We ran PBEsol on r2SCAN geometries on the Ga PKA in InGaAs2 (CuAu-ordered zinc blende structure, bonded to 4 As, 144-atom cell at 0 K, kicked along [0.32 -1 -0.62], 23° from pointing at a bonded neighbour, on a line that passes 1.0 Å from the As atom 2.3 Å ahead, one trajectory after a recoil of 24.8 eV) (remark: not checked against measurements) and found that its excess potential energy ΔE_pot over the pristine lattice at the trajectory's highest-energy snapshot is 17.44 eV.
When the N PKA in BN (hexagonal BN structure, bonded to 3 B, 192-atom cell at 0 K, at r2SCAN+rVV10's lattice, kicked about 3° off [11-20], 33° from pointing at a bonded neighbour, on a line that passes 0.1 Å from the N atom 2.5 Å ahead, one trajectory after a recoil of 32.6 eV) is calculated with PBEsol on r2SCAN geometries (remark: not checked against measurements), the excess potential energy ΔE_pot over the pristine lattice at the trajectory's highest-energy snapshot is 23.57 eV.
When a recoiling In atom in InP (F-43m) (bonded to 4 P, 144-atom cell at 0 K, kicked about 3° off [111], 3° from pointing at a bonded neighbour, on a line that passes 0.1 Å from the P atom 2.5 Å ahead, one trajectory after a recoil of 11.9 eV) is calculated with PBEsol on r2SCAN geometries (remark: not checked against measurements), the excess potential energy ΔE_pot over the pristine lattice at the trajectory's highest-energy snapshot is 8.95 eV.
When the N PKA in GaN (P6_3mc, no. 186) (wurtzite structure, bonded to 4 Ga, 192-atom cell at 0 K, kicked along [0.19 0.81 -1 0.17], 14° from pointing at a bonded neighbour, on a line that passes 0.5 Å from the Ga atom 1.9 Å ahead, one trajectory after a recoil of 20.6 eV) is calculated with HSE06 on r2SCAN geometries (remark: not checked against measurements), the excess potential energy ΔE_pot over the pristine lattice at the trajectory's highest-energy snapshot is 17.51 eV.
We ran r2SCAN molecular dynamics on a recoiling Al atom in AlF3 (α-AlF3 structure, bonded to 6 F, 176-atom cell at 0 K, kicked along [-0.28 1 -0.72 -0.28], 24° from pointing at a bonded neighbour, on a line that passes 0.8 Å from the F atom 1.6 Å ahead, one trajectory after a recoil of 74 eV) and found that its excess potential energy over the defect-free crystal at t = 35.96 fs is 33.63 eV, its excess potential energy over the defect-free crystal at t = 54.44 fs is 42.19 eV, its excess potential energy over the defect-free crystal at t = 80.94 fs is 44.40 eV, its excess potential energy over the defect-free crystal at t = 120.56 fs is 42.66 eV, its excess potential energy over the defect-free crystal at t = 180.64 fs is 37.54 eV and its excess potential energy over the defect-free crystal at t = 270.37 fs is 30.80 eV.
We ran HSE06 on r2SCAN geometries on the Si PKA in Si2N2O (sinoite structure, axes c < b < a, bonded to 3 N and 1 O, 200-atom cell at 0 K, kicked along [-1 0.3 -0.33], 23° from pointing at a bonded neighbour, on a line that passes 0.6 Å from the O atom 1.5 Å ahead, one trajectory after a recoil of 32.6 eV) (remark: not checked against measurements) and found that its excess potential energy ΔE_pot over the pristine lattice at the trajectory's highest-energy snapshot is 27.00 eV.
We ran PBEsol on r2SCAN geometries on the O PKA in InGaZnO4 (layered, Ga/Zn-ordered structure, axes b < a < c, bonded to 1 Ga and 3 In, 182-atom cell at 0 K, kicked about 3° off [010], 43° from pointing at a bonded neighbour, on a line that passes 0.2 Å from the O atom 3.3 Å ahead, one trajectory after a recoil of 15.7 eV) (remark: not checked against measurements; may be off, as a trajectory didn't conserve energy well; may depend on the k-points and the cell's size) and found that its excess potential energy ΔE_pot over the pristine lattice at the trajectory's highest-energy snapshot is 10.57 eV.
We ran PBEsol on r2SCAN geometries on the P PKA in GaP (F-43m, no. 216) (bonded to 4 Ga, 144-atom cell at 0 K, kicked about 3° off [111], 68° from pointing at a bonded neighbour, on a line that passes 2.0 Å from the Ga atom 4.0 Å ahead, one trajectory after a recoil of 11.9 eV) (remark: not checked against measurements) and found that its excess potential energy ΔE_pot over the pristine lattice at the trajectory's highest-energy snapshot is 9.26 eV.
We ran HSE06 on r2SCAN geometries on a recoiling C atom in SiC (P63mc) (4H polytype, on one of the polytype's inequivalent sites, bonded to 4 Si, 192-atom cell at 0 K, kicked along [-1 0.52 0.48 0.73], 45° from pointing at a bonded neighbour, on a line that passes 0.9 Å from the Si atom 4.3 Å ahead, one trajectory after a recoil of 27.1 eV) (remark: not checked against measurements) and found that its excess potential energy ΔE_pot over the pristine lattice at the trajectory's highest-energy snapshot is 23.12 eV.
We ran r2SCAN molecular dynamics on the O PKA in HfO2 (monoclinic baddeleyite structure, axes a < b < c, β = 99°, bonded to 3 Hf, 192-atom cell at 0 K, kicked along [1 -0.98 0.34], 17° from pointing at a bonded neighbour, on a line that passes 0.6 Å from the Hf atom 2.0 Å ahead, one trajectory after a recoil of 42.8 eV) (remark: the pseudopotentials are a few % off in the closest collision) and found that its excess potential energy over the defect-free crystal at t = 2.48 fs is 5.85 eV, its excess potential energy over the defect-free crystal at t = 4 fs is 21.09 eV, its excess potential energy over the defect-free crystal at t = 5.71 fs is 31.69 eV, its excess potential energy over the defect-free crystal at t = 8.58 fs is 7.75 eV, its excess potential energy over the defect-free crystal at t = 12.23 fs is 6.11 eV and its excess potential energy over the defect-free crystal at t = 18.44 fs is 11.49 eV.
We ran RPBE on r2SCAN geometries on the W PKA in WSe2 (2H polytype, bonded to 6 Se, 150-atom cell at 0 K, at r2SCAN+rVV10's lattice, kicked about 3° off [10-10], 65° from pointing at a bonded neighbour, on a line that passes 1.5 Å from the W atom 2.9 Å ahead, one trajectory after a recoil of 29.7 eV) (remark: not checked against measurements) and found that its excess potential energy ΔE_pot over the pristine lattice at the trajectory's highest-energy snapshot is 24.22 eV.